Calculated properties

[PBE+U] Co2VP2O9 (space group I4cm): lattice constant a = 9.081 Å, lattice constant c = 9.116 Å
[HSE] cubic SrF2 (space group Fm-3m): calculated smallest direct gap = 8.903 eV